First-principles data

Within r2SCAN, AgCrHfS$_4$ (space group P2/m, monoclinic) is found to have an EFG tensor eigenvalue V$_{zz}$ for Hf of -3.35 ×10²¹ V/m², a quadrupole asymmetry parameter for hafnium of 0.23, a magnitude of the Hf quadrupole coupling constant of 273 MHz and a highest ν$_{NQR}$(Hf) of 58.2 MHz.

Within r2SCAN, Ca$_2$NiGa$_2$ (space group C2/m, monoclinic) is found to have an EFG tensor eigenvalue V$_{zz}$ for Ni of 1.44 ×10²¹ V/m², a quadrupole asymmetry parameter for nickel of 0.32, a magnitude of the Ni quadrupole coupling constant of 5.65 MHz and a highest ν$_{NQR}$(Ni) of 2.87 MHz.

YHfIn$_6$ (space group P4/mmm, tetragonal) was studied in r2SCAN, where its real relative permittivity (n² − k²) at 633 nm equals -8.6 and its optical dielectric constant (imaginary part, 633 nm) equals 26.

Sc$_4$CoPd$_2$Ag (space group R$\bar{3}$m, rhombohedral) was studied in r2SCAN, where its bulk modulus B equals 105 GPa.

Within r²SCAN+rVV10, Ba$_2$In$_5$P$_5$ (space group Pnma, orthorhombic) is found to have an E$_{form}$ of -0.70 eV per atom.

Within HSE06, RbGeVBr$_6$ (space group P312, trigonal) is found to have a calculated E$_{gap}$ of 1.65 eV.

Cs2PbTeSe (space group P21/m) was studied in r²SCAN+rVV10, where its energy spacing of the two uppermost valence bands equals 0.16 eV.

RhPt2Ga2 (space group P-3m1) was studied in r2SCAN (remark: metallic, and in good metals electrons carry most of the heat), where its bulk-to-shear modulus ratio equals 2.87, its compressional wave velocity equals 4.47 km s⁻¹, its speed of sound (transverse waves) equals 2.18 km s⁻¹, its v$_m$ equals 2.45 km s⁻¹, its Debye temp. equals 293 K and its glass limit of κ$_{lat}$ equals 0.79 W m⁻¹ K⁻¹.

K$_6$HgO$_2$ (space group P$\bar{3}$1m, trigonal) was studied in r²SCAN+rVV10, where its EFG tensor eigenvalue V$_{zz}$ for K equals 4.35 ×10²¹ V/m², its quadrupole asymmetry parameter for potassium equals 0.59, its magnitude of the K quadrupole coupling constant equals 6.34 MHz, its highest ν$_{NQR}$(K) equals 3.35 MHz, its EFG tensor eigenvalue V$_{zz}$ for O equals -0.34 ×10²¹ V/m² and its quadrupole asymmetry parameter for oxygen equals 0.00.

Within r²SCAN+rVV10, Pb$_2$Zr$_3$S$_8$ (space group C2/m, monoclinic) is found to have a dE_g/dP of -52.8 meV/GPa, a calculated slope of E$_g$ versus the natural logarithm of volume of 3.00 eV, a calculated volume deformation potential of the minimum direct band gap of 3.70 eV and an inverse volume compressibility of 56.7 GPa.

Ti$_4$VSi$_3$ (space group I4/mcm, tetragonal) was studied in r2SCAN, where its DOS at the Fermi level equals 0.66 per eV per atom.

Within r2SCAN, SrScPO (space group Pmc2$_1$, orthorhombic) is found to have an electron effective mass along c of 0.64 m_e, an electron effective mass along [100] of 1.4 m_e and an electron effective mass m$_e$* along the b direction of 2.3 m_e.

NaCl-type HoPo was studied in r²SCAN+rVV10 (remark: One compound that might be among its lowest competing phases, Ho8Po3 (structure by analogy, space group C2/m, with 44 atoms in its primitive cell), went uncalculated, so the energy above the hull may be too low), where its E above hull equals 81 meV per atom.

SrRhBi$_2$ (space group Cmcm, orthorhombic) was studied in r²SCAN+rVV10, where its EFG tensor eigenvalue V$_{zz}$ for Sr equals 1.63 ×10²¹ V/m², its quadrupole asymmetry parameter for strontium equals 0.16, its magnitude of the Sr quadrupole coupling constant equals 12.0 MHz, its highest ν$_{NQR}$(Sr) equals 2.00 MHz, its EFG tensor eigenvalue V$_{zz}$ for Rh equals 0.83 ×10²¹ V/m² and its quadrupole asymmetry parameter for rhodium equals 0.09.

Within r2SCAN, ordered Mg$_{0.125}$Zn$_{0.875}$ (space group Fm$\bar{3}$m, cubic) is found to have a modulus of rigidity (G) of 14.7 GPa, a Young's modulus of elasticity of 41.5 GPa, a Poisson's ratio ν of 0.41, a ρ of 6.65 g/cm3, an inverse volume compressibility of 75.6 GPa and an A^U of 1.5.

MgPd$_2$Ga$_2$ (space group P4/mbm, tetragonal) was studied in r2SCAN, where its CIELAB lightness L* equals 83, its CIELAB a* (+ red, − green) equals -1, its b* equals 0.00 and its C*$_{ab}$ equals 1.